Computed values

TaN (space group P-62m, hexagonal), Ag diffusion via vacancies, Ta sublattice, paired with V_Ta, rich limits at the elemental references or the onset of spontaneous vacancy formation, other compounds not considered by DFT (r2SCAN) (remark: this method missed its lab check; may not be converged with the cell's size; diffusion in real samples may be far faster) => activation energy for diffusion including vacancy formation in the tantalum-rich limit 6.88 eV, activation energy for diffusion including vacancy formation in the nitrogen-rich limit 4.18 eV
Ir interstitial in a-Ta<sub>2</sub>O<sub>5</sub>, charge q = 0, average of all cells by PBEsol on r²SCAN geometries (remark: not checked against measurements; a learned potential made the glass) => E<sub>m</sub> (10 Å, from lowest-energy site) 1.51 eV
c-Si, W<sub>Si</sub>, net charge: -1, unpaired electrons: 1 by r²SCAN + T-matrix (remark: not checked against measurements; leaves out scattering by the defect's spin or reorientation; sensitive to a small gap between the defect's levels) => frequency of the lowest phonon-scattering resonance, sharp or broad, determined from scattering phase shifts 2.2 THz
gaseous 1,2,4,5-C6H2F4, name: 1,2,4,5-tetrafluorobenzene by binary-encounter-Bethe (BEB) theory on G0W0 levels//ωB97X-D3(BJ) (remark: not checked against measurements) => E(σ<sub>max</sub>) for electron-impact ionization 96 eV
Si<sub>2</sub>H<sub>6</sub>* → 2 SiH<sub>3</sub>* over Co–Si-terminated CoSi(100) bearing 3.4 CO per nm², supercell area of 1.17 nm² by optB88-vdW//rev-vdW-DF2 (remark: the same calculation in rev-vdW-DF2 missed its lab check on clean surfaces' barriers) => reverse barrier height, E<sub>b</sub>,rev, from products at infinite separation on the surface 0.79 eV, transition-state energy relative to the gas-phase reactant -1.63 eV
the second intermediate in the aqueous cleavage of the Si-N bond of SiF3-NHSi(CH3)3 (a cluster model of SiCN) by F⁻, 3 further explicit waters, etchant at 1 mol/L, associative path; at this point: adduct by ωB97M-V/SMD//B3LYP-D4 => Si–N(leaving group) Wiberg bond index 0.64, IAO net charge q(Si) of the central atom 1.94 e, q<sub>IAO</sub>(leaving N) -1.16 e, Wiberg index of the Si–O bond just formed 0.32
HCO adsorbed on Si-terminated Mo3Si(110) precovered with 17.7 Si per nm², 1.35 nm² cell by rev-vdW-DF2 (remark: this method missed its lab check on clean surfaces; the surface itself rearranges; the search may have missed a lower arrangement of the layer) => formation energy taking CH<sub>4</sub>(g), H<sub>2</sub>O(g) and H<sub>2</sub>(g) as reference states 1.25 eV, adsorption energy relative to that on the clean surface (positive = destabilized) -0.25 eV
gaseous Ni(allyl)(hfac), name: (allyl)(hexafluoroacetylacetonato)nickel by G0W0@ωB97X-D3(BJ)//ωB97X-D3(BJ) (remark: not checked against measurements) => ionisation energy of occupied level 1, counted from the highest, degenerate levels grouped 8.6 eV, ionisation energy of occupied level 2, counted from the highest, degenerate levels grouped 8.8 eV, ionisation energy of occupied level 3, counted from the highest, degenerate levels grouped 9.0 eV, ionisation energy of occupied level 4, counted from the highest, degenerate levels grouped 9.5 eV, ionisation energy of occupied level 5, counted from the highest, degenerate levels grouped 9.6 eV, ionisation energy of occupied level 6, counted from the highest, degenerate levels grouped 9.6 eV